Calculated properties

crystal  symmetry  case  theory  remark  result
NbB2  P6/mmm  interstitial Ga  PBEsol on r2SCAN geometries  not checked against measurements; it pushes an atom of B off its site  solution energy (against bulk Ga) 8.35 eV
an extra Na atom in amorphous Ni60Nb40  -  relaxed from the largest voids, mean over sites  RPBE on r2SCAN geometries  not checked against measurements; a learned potential made the glass  solution energy (against bulk Na) 2.57 eV; solution energy at the easiest hop's saddle (against bulk Na) 4.52 eV
an extra Ga atom in amorphous Y2O3  -  charge +1, Fermi level at mid-gap, mean over cells' lowest sites  PBEsol on r2SCAN geometries  not checked against measurements; a learned potential made the glass; the glass settled further in some cells  solution energy (against bulk Ga) -0.17 eV; solution energy (against a free Ga atom) -3.24 eV
tetragonal Nb$_4$N$_3$ (niobium nitride)  No. 139  Sn incorporated on the Nb sublattice, lowest-energy inequivalent site, rich limits bounded by the elemental phases or spontaneous vacancy formation, competing compounds not considered  RPBE on r2SCAN geometries  not checked against measurements  solution energy (Nb-rich, Sn from bulk Sn) 4.12 eV; solution energy (N-rich, Sn from bulk Sn) 2.75 eV
orthorhombic nickel monosilicide  No. 62  I at a vacancy trap on the Si sublattice, 6 Ni and 3 Si around the I atom, energy to form the vacancy counted, I2 gas as the I source, removed Si placed in a pure Si reservoir  PBEsol on rescaled r2SCAN geometries  not checked against measurements  solution energy (without zero-point energy) 3.77 eV; solution energy (with zero-point energy from r2SCAN) 3.79 eV
interstitially incorporated Ga in amorphous Ta$_{50}$N$_{32}$O$_{18}$  -  relaxed from the largest voids, site-averaged  r²SCAN  not checked against measurements; a learned potential made the glass  solution energy (against bulk Ga) 0.72 eV
Hf interstitial in hydrogenated amorphous silicon nitride (a-SiN:H, 20 at.% H)  -  +1 charge state, Fermi level at the middle of the gap, averaged over supercells using the most stable site in each  DD-PBE0 on r2SCAN geometries  not checked against measurements; the glass is a bond-switching model; the glass settled further in some cells; this method may prefer other sites  solution energy (against a free Hf atom) -5.32 eV
an extra Sn atom in amorphous TiO2  -  charge +4, Fermi level at mid-gap, mean over cells' lowest sites  r2SCAN+rVV10 on r2SCAN geometries  not checked against measurements; a learned potential made the glass  solution energy (against bulk Sn) -3.64 eV; solution energy (against a free Sn atom) -7.03 eV
cubic trinickel silicide  No. 221  interstitial Nb atom  r²SCAN  not checked against measurements; a lower, disordered structure isn't counted; it pushes an atom of Ni off its site  solution energy (against bulk Nb) 4.28 eV
amorphous WO$_3$ network  -  one He atom, most favorable site in one cell, center to nearest glass atom 3.6 Å before insertion, shortest contact after insertion 3.58 Å for He–O  rev-vdW-DF2 on r2SCAN+rVV10 geometries  not checked against measurements; a learned potential made the glass; bonds of the glass change; its cells are open ones, with large voids; counted from a lower form of the glass  solution energy (from the free gas, negative if bound) -0.02 eV
cubic Sc-Al compound ScAl  No. 221  Be incorporated on the Sc sublattice, chemical potentials bounded by the elemental phases or spontaneous vacancy formation, competing compounds not considered  r²SCAN  not checked against measurements; may not be converged with the cell's size  solution energy (Sc-rich, Be from bulk Be) 1.70 eV; solution energy (Al-rich, Be from bulk Be) 0.71 eV
orthorhombic molybdenum mononitride  No. 62  Ir incorporated on the N sublattice, chemical potentials bounded by the elemental phases or spontaneous vacancy formation, competing compounds not considered  PBEsol on r2SCAN geometries  not checked against measurements; the perfect host can distort, which makes this less sure  solution energy (Mo-rich, Ir from bulk Ir) 5.58 eV; solution energy (N-rich, Ir from bulk Ir) 6.65 eV
interstitially incorporated B in amorphous Ru$_{50}$Ti$_{50}$  -  relaxed from the largest voids, site-averaged  RPBE on r2SCAN geometries  not checked against measurements; a learned potential made the glass; an estimate, as the glass settled further at some sites  solution energy (against bulk B) -0.68 eV; solution energy at the easiest hop's saddle (against bulk B) 0.07 eV
cubic zirconium(III) nitride  No. 225  Y incorporated on the Zr sublattice, chemical potentials bounded by the elemental phases or spontaneous vacancy formation, competing compounds not considered  RPBE on r2SCAN geometries  not checked against measurements  solution energy (Zr-rich, Y from bulk Y) -0.31 eV; solution energy (N-rich, Y from bulk Y) -2.28 eV
hexagonal pentatitanium trisilicide  No. 193  Br at a vacancy trap on the Si sublattice, 9 Ti and 2 Si around Br, counting Si vacancy formation relative to pure Si, Br supplied by HBr with loss of H$_2$  RPBE on rescaled r2SCAN geometries  not checked against measurements  solution energy (without zero-point energy) 2.81 eV; solution energy (with zero-point energy from r2SCAN) 2.82 eV
tetragonal dititanium nitride  No. 136  interstitial S atom, energetically preferred kick-out site, S on the N site with the N atom pushed off-lattice, S coordinated by 6 Ti, S$_2$ molecule as S source  PBEsol on rescaled r2SCAN geometries  not checked against measurements; the lowest interstitial has a host atom off its site, which may take a high barrier to reach; in the undisturbed crystal it would dissolve less, bind to vacancies more strongly and perhaps move faster  solution energy (without zero-point energy) -1.02 eV; solution energy (with zero-point energy from r2SCAN) -0.96 eV